We ran PBEsol on S at the grain boundary of a Σ3 (112)[11̄0] symmetric tilt bicrystal of fcc Cu (with 1.6 solute atoms per square nanometre) (remark: the same calculation in r2SCAN missed its lab check) and found that its segregation energy at the most favorable segregation site, referenced to the lowest-energy bulk Cu site (negative means segregation is favorable) is -0.41 eV.

When the gas-phase dissociation SiCpF⁻ (rearranged) → SiCp + F⁻ is calculated with ωB97M-V//ωB97X-D3(BJ) (remark: not checked against measurements; the ion is at best metastable), the dissociation energy (T = 0 K) is 3.04 eV.

When HF-induced splitting of Si(OSiH₃)F₂-OSiH₃ (SiO₂ model cluster) at its Si–O bond with H₃O⁺ as co-reactant under aqueous conditions (3 additional explicit water molecules, 1 M preassociated etchant, associative pathway) is calculated with ωB97M-V/C-PCM//B3LYP-D4 (remark: this method missed its lab check), the overall free-energy barrier ΔG‡ (25 °C, largest climb from the reactants or any earlier minimum) is 70.6 kJ/mol and the common logarithm of the transition-state theory (TST) rate per bond per second with 1 molar pre-associated etchant at 25 °C is 0.4.

We ran PBE0-D3(BJ)//ωB97X-D3(BJ) on the gas-phase ion-pair formation e⁻ + MoO(acac) → Mo(acac)⁺ + O⁻ + e⁻ (acac: acetylacetonato) (remark: not checked against measurements; a ground state's spin is unsure) and found that its thermochemical threshold E_th(0 K) is 10.95 eV.

When cleavage of the CI–N bond in gas-phase ICN (parent molecule: cyanogen iodide) is calculated with B2GP-PLYP-D3(BJ)//ωB97X-D3(BJ) (remark: not checked against measurements), the bond dissociation energy at 0 K is 8.31 eV.

When an In atom (with a share of the trapped electrons; neighbours O at 2.12, 2.18, 2.25 and 2.41 Å; nearest metal In at 2.84 Å; 1.97 Å from the defect) at an O vacancy holding one H (charge -1; as H on metal; the missing O was bonded to 4 In; nearest metals In at 1.9 Å, In at 2.0 Å, In at 2.5 Å, In at 2.7 Å and Ga at 3.6 Å) in low-density amorphous InGaZnO₄ (5.53 g/cm³) is calculated with r2SCAN ΔSCF (remark: not checked against measurements; a learned potential made the glass; metals trap two of the electrons, and in HSE06 such forms are almost never as stable as charge +1; includes a lasting rearrangement of the glass; without the cell's charged background, about 0.2 eV higher per unit of positive charge), the In 3d core-level binding energy shift relative to the In average in the defect-free film is -0.31 eV.

When a vacancy of La in hexagonal La2O3 (P-3m1) (net spin 1 μB at charge 0 and 0 μB at charge -1, in a metastable form at charge -1) is calculated with r2SCAN (remark: the same atoms are lower as another defect; such energies were too low in their lab check), the E_em for electron capture at q = 0 (vertical, if radiative) is 2.55 eV.

When the reaction RuO4 → RuO3* + O* (dissociative adsorption) on adsorbate-free Pt(111) (surface supercell of 1.07 nm²) is calculated with r2SCAN+rVV10 (remark: its electronic state is in doubt), the ΔZPE of the transition state relative to the separated reactants is -0.03 eV and the zero-point vibrational energy (ZPVE) correction to the reaction energy of the product relative to the separated reactants is 0.00 eV.

We ran transition-state theory on PBEsol with r2SCAN+rVV10's prefactor on a lone Ru adatom on an W-doped Ru(0001) surface (1/4 of top-layer sites substituted) (remark: not checked against measurements; the added element's arrangement is assumed) and found that its site-to-site jump frequency per path along the easiest direction at 25 °C is 68 s⁻¹, its site-to-site jump frequency per path along the easiest direction at 100 °C is 9900 s⁻¹, its site-to-site jump frequency per path along the easiest direction at 250 °C is 2.9e+06 s⁻¹ and its site-to-site jump frequency per path along the easiest direction at 400 °C is 6.7e+07 s⁻¹.

We ran r2SCAN on an In atom (bonded to 6 O; 2.62 Å from the defect) at interstitial H (charge -1; as a hydroxyl; nearest metals In at 2.6 Å, Ga at 2.6 Å, In at 2.6 Å, Ga at 2.9 Å and Ga at 3.3 Å) in amorphous 1:2:1 indium-gallium-zinc oxide (remark: such values missed their lab check, which had only other elements; a learned potential made the glass; metals trap two of the electrons, and in HSE06 such forms are almost never as stable as charge +1; includes a lasting rearrangement of the glass; the sign means little, as η is near 1) and found that its quadrupole coupling constant C_Q of ¹¹⁵In is -61 MHz and its asymmetry η_Q of the quadrupole coupling tensor is 0.98.

We ran LAK ΔSCF on r2SCAN geometries on an O atom (neighbours In at 2.17 Å (which has 6 O), In at 2.18 Å (6 O), In at 2.20 Å (5 O), In at 2.24 Å (4 O); 3.14 Å from the defect) at an O vacancy holding one H (charge -1; as H on metal; the missing O was bonded to 4 In; nearest metals In at 2.1 Å, In at 2.3 Å, In at 2.3 Å, In at 2.6 Å and Ga at 3.1 Å) in amorphous In-Ga mixed oxide with a molar In-to-Ga ratio of 1:1 (remark: not checked against measurements; a learned potential made the glass; it may ionize in a larger cell; metals trap two of the electrons, and in HSE06 such forms are almost never as stable as charge +1; without the cell's charged background, about 0.2 eV higher per unit of positive charge) and found that its O 1s core-level binding energy shift relative to the O average in the defect-free film is 0.01 eV.

When a Ga atom (with a share of the trapped electrons; neighbours O at 1.86, 1.97, 1.99 and 1.99 Å; nearest metal In at 2.78 Å; 1.85 Å from the defect) at an O vacancy (charge 0; the missing O was bonded to 2 In and 1 Ga; nearest metals In at 1.6 Å, Ga at 1.9 Å, In at 2.0 Å, Ga at 3.2 Å and Ga at 3.2 Å) in amorphous In-Ga-Zn oxide (In:Ga:Zn = 1:3:2) is calculated with HSE06 on r2SCAN geometries (remark: such values missed their lab check; a learned potential made the glass; the sign means little, as η is near 1), the ⁷¹Ga NMR quadrupolar coupling parameter C_Q is 5.8 MHz and the asymmetry η_Q of the quadrupole coupling tensor is 0.93.

When the reaction O-H* + Ru(EtCp)2 → O-Ru(EtCp)* + EtCpH (Ru(EtCp)2 = bis(ethylcyclopentadienyl)ruthenium) at a full inhibitor layer of 2,2,6,6-tetramethyl-3,5-heptanedione (enol) (bound by Hthd + OH* → C11H19O2* + H2O; 1.4 per nm²) on amorphous SiO2 with 4.1 OH per nm² (1.45 nm² cell) is calculated with HSE06-D3(BJ)//r2SCAN+rVV10 (remark: not checked against measurements; one patch of a glass that a learned potential made; the reference layer relaxed to a lower form; the slab has a lower form), the E_TS relative to the separated reactants is 2.55 eV, the transition-state energy relative to the adsorbed state is 3.45 eV, the reaction energy to the adsorbed products, relative to the separated reactants is 1.93 eV and the reaction energy including product desorption, relative to the separated reactants is 3.26 eV.

We ran PBE0-D3(BJ) on gaseous TaF4(NCO) and found that its min. d(Ta-F) (central atom–ligand) is 1.846 Å, its upper end of the range of central Ta to ligand F distances is 1.876 Å, its Ta-N bond length (central atom to ligand) is 1.934 Å, its IAO atomic charge at the Ta centre is 2.16 e and its atoms-in-molecules (AIM) charge of the central Ta atom is 3.19 e.

When layered hexagonal (held flat) AlN with In on 33.3% of the cation sites (clamped to the wurtzite phase's (0001) plane at +2% biaxial strain, one quasi-random Al32In16N48 cell) is calculated with HSE06 on r2SCAN+rVV10 geometries (remark: this method missed its lab check), the calculated E_g (counting any defect levels) is 2.82 eV.

We ran B2GP-PLYP-D3(BJ)//ωB97X-D3(BJ) on cleavage of the RhHCl–Cl bond in gas-phase RhHCl₂ (remark: not checked against measurements; a ground state's spin is unsure) and found that its bond dissociation energy at 0 K is 2.86 eV.

We ran DD-PBE0 on interstitial H in amorphous In-Ga-Zn oxide (In:Ga:Zn = 3:2:1) (remark: a learned potential made the glass; not checked against measurements; some of its traps are shallow in r2SCAN, and may ionise in a larger cell) and found that its standard deviation across samples of the thermodynamic (+1/-1) transition level, each charge state at its most stable site is 0.17 eV.

We ran PBEsol on rescaled r2SCAN geometries on N trapped at a vacancy of Pt in PtAl2 (Fm-3m) (N next to 4 Al, including the vacancy's formation, N taken from N2 gas, removed Pt referred to the pure element) (remark: not checked against measurements) and found that its solution energy without ZPE correction is 2.19 eV and its solution energy with zero-point vibrational energy (ZPVE) evaluated at the r2SCAN level is 2.19 eV.

We ran r2SCAN molecular dynamics on the recoil ejection of O from the surface of rearranged form of bare β-Ga2O3(010) (O knocked outward at 0° to the surface normal, no atom higher, 2 O-Ga bonds to the substrate, 1.37 nm² supercell at 0 K) (remark: not checked against measurements; from the kinematics of one elastic head-on hit from behind, so not a sputtering threshold) and found that its min. He ion impact energy for threshold recoil is 12.6 eV, its min. Ne ion impact energy for threshold recoil is 8.17 eV, its min. Ar ion impact energy for threshold recoil is 9.87 eV, its min. Kr ion impact energy for threshold recoil is 15.0 eV, its min. Xe ion impact energy for threshold recoil is 20.8 eV and its min. e-beam energy for threshold recoil is 55.7 keV.

When the gas-phase dissociative electron attachment e⁻ + SiClBr2 → SiBr2 + Cl⁻ is calculated with ωB97M-V//ωB97X-D3(BJ) (remark: not checked against measurements), the thermochemical threshold E_th(0 K) is -0.83 eV.

When the gas-phase dissociation InMe2(CF3)⁺ → InMe2 + CF3⁺ is calculated with ωB97M-V//ωB97X-D3(BJ) (remark: not checked against measurements), the dissociation energy (T = 0 K) is 3.28 eV.

We ran HSE06 ΔSCF on r2SCAN+rVV10 geometries on a surface Si atom (bonded to 3 N, and to C of the adsorbate; 0.3 Å below the adsorbate-free surface's top heavy atom; one of 2 alike) beside intact adsorbed pyridine on clean β-Si₃N₄(0001) surface (coverage = 0.67/nm2) (remark: its lab check passed, but had no case like this; the surface is metastable, as it has a lower form) and found that its Si 2p3/2 XPS peak position on a binding-energy scale zeroed at the adsorbate-free surface's vacuum level and calibrated with one measured line is 106.87 eV and its ΔE_B(Si 2p3/2) relative to the substrate line is 0.05 eV.

When SnP (I4mm) is calculated with RPBE + Boltzmann transport (remark: the same calculation in r2SCAN missed its lab check), the electron-phonon resistivity at 373 K along [100] is 9.80 uOhm cm, the phonon-limited electrical resistivity along c at 373 K is 87.8 uOhm cm and the direction-averaged phonon-limited resistivity at 373 K is 13.9 uOhm cm.

We ran ωB97M-V/SMD//B3LYP-D4 with no outer waters on the aqueous conversion of [MoO2(C6H5O2)(OH)(H2O)] (distorted octahedral, singlet, ligand bound by 1 phenolic O and 1 phenolic OH, protonated at coordinated phenolic O) to [MoO2(C6H5O2)(OH)(H2O)2] (octahedral, singlet, ligand bound by 1 phenolic O, protonated at phenolic O) (balanced by liquid water; ligand, in any protonation state: catecholate) (remark: not checked against measurements) and found that its standard Gibbs energy change at 25 °C is 19.3 kJ/mol.